formula & symmetry & case & theory & remark & result \\
\hline
CaV2O6 (calcium metavanadate) & #15 & - & PET-OMAD-S+D3(BJ) (machine-learned potential) & - & lowest optical phonon at the zone centre (negative if imaginary) 39.68 cm⁻¹ \\
Ti2Ru3IrAl2 & P4/mmm & neutral Ru-on-Ti antisite, 32-atom cell, from the pure elements & MS1 & doubtful: it includes the strain energy of another functional's geometry & formation energy 2.80 eV \\
TaSiTe & P4/nmm & sheet, 2 layers & MS-PBEl & - & density of states within about 0.2 eV of the Fermi level 0.419 states/eV per atom \\
ScRhCuAl & F-43m & (110) surface, 8.7 Å film & SG4 & doubtful: it includes the strain energy of another functional's geometry & surface energy 1.58 J/m² \\
NiZrGeAs & P4/nmm & (100) surface, 3.7 Å film & DFT-r2SCAN & - & mean distance to the nearest neighbour 2.404 Å; distance between the film's outermost nuclei 2.933 Å; shortest distance between two atoms 2.304 Å \\
Sn2RhIrMg4 & #187 & neutral Rh antisite on the Ir site, supercell size: 32 atoms & DFT-PBEsol & - & density of states within about 0.4 eV of the Fermi level 0.389 states/eV per atom \\
ZnMg4Ca2 & #166 & - & DFT (LDA) & - & volume 24.3 Å³ per atom \\
In2Ag2Au3 & #12 & (100) face, film thickness 9.2 Å & SOGGA & - & work function 4.51 eV \\
Ta2FeIr2NiZn2 & P-4m2 & - & DFT-r2SCAN & - & density of states within about 0.4 eV of the Fermi level 0.449 states/eV per atom \\
LiN3 (lithium azide) & #166 & O incorporated on the N sublattice (1-fold site), substituted fraction x = 1/24 & rSCAN & - & net spin moment of the cell 1 μB \\
PtRhCa6 & #38 & neutral Ca vacancy defect (site 2 of 4), 24-atom supercell, referenced to the pure elements & PET-OMAD-S (machine-learned potential) & - & formation energy 1.68 eV \\
AgLiCdSiSe4 & I-4 & - & DFT-PBEsol & - & hole mass (harmonic mean over directions) 0.870 m_e; median energy of the optical transitions 4.773 eV \\
PtHgCl6 & #12 & free-standing 2D crystal, 3 ML & DFT-r2SCAN & - & electron affinity 5.42 eV \\
SnZnRh4Sc2 & #166 & Al incorporated on the Zn sublattice, substituted fraction x = 1/4 & DFT-HSE06 & doubtful: it includes the strain energy of another functional's geometry & substitution energy -0.99 eV \\
ZnAuCsSe2 & #12 & neutral Zn vacancy defect, supercell size: 30 atoms & DFT-r2SCAN & doubtful: the moment doesn't fit the electron count, so bands are partly filled on this k-mesh & net spin moment of the cell 1.511 μB; largest spin moment on one atom 0.206 μB \\
ZnCd4STe4 & #8 & Bi incorporated on the Te sublattice (site 2 of 4), substituted fraction x = 1/12 & DFT-r2SCAN & - & substitution energy 2.09 eV \\
Y5InSe4 & I4/m & - & DFT-HSE06 & - & computed band gap 0.00 eV \\
HfTe & P4/nmm & sheet, 1 layer & DFT (LDA) & - & formation energy -0.65 eV per atom \\
V2Nb3CN4 & #156 & neutral Nb vacancy defect (site 3 of 3), 40-atom supercell, referenced to the pure elements & DFT (LDA) & doubtful: it includes the strain energy of another functional's geometry & formation energy 4.48 eV \\
Sn3Pd2RhY2La & #38 & (010) face, film thickness 19.4 Å & HSE03 & - & computed band gap 0.00 eV \\
RuZr2Ge2 & #127 & - & r2SCAN+D3(BJ) & - & density of states within about 0.2 eV of the Fermi level 0.314 states/eV per atom \\
RhNi3 & Pm-3m & - & DFT-PBEsol & - & bulk modulus 234 GPa \\
Zn3PdPt2Zr3 & #189 & (10-10) face, film thickness 12.4 Å & DFT-r2SCAN & - & density of states within about 0.2 eV of the Fermi level 0.652 states/eV per atom \\
NiRhFeMo & #119 & (100) face, film thickness 3.6 Å & DFT-PBEsol & - & magnetic moment 0.60 μB per atom \\
Al3N2P & #36 & - & B3PW91 & - & computed band gap 3.94 eV \\
Sn3Ge7Si2 & #5 & neutral Ge vacancy defect (site 4 of 6), 36-atom supercell, referenced to the pure elements & TM & doubtful: it includes the strain energy of another functional's geometry & formation energy 0.97 eV \\
Rh5Ru4 & #139 & neutral O at an interstitial site, supercell size: 27 atoms & DFT-PBEsol & - & density of states within about 0.4 eV of the Fermi level 0.925 states/eV per atom \\
Cd4ZnO5 & R3m & - & MACE-MPA-0 (machine-learned potential) & - & lowest optical phonon at the zone centre (negative if imaginary) 29.42 cm⁻¹ \\
LiCu3TiTe4 & P-43m & - & DFT-r2SCAN & - & volume 25.1 Å³ per atom \\
In3Sc10Sb3 & #189 & - & DFT-HSE06 & - & density of states within about 0.4 eV of the Fermi level 0.514 states/eV per atom \\
MgSrGe3 & #63 & (001) face, film thickness 8.1 Å & TASK & - & density of states within about 0.2 eV of the Fermi level 0.245 states/eV per atom \\
Tl3SeF & #11 & (010) face, film thickness 4.2 Å & PET-MAD-S 1.6 (machine-learned potential) & - & surface energy 0.13 J/m² \\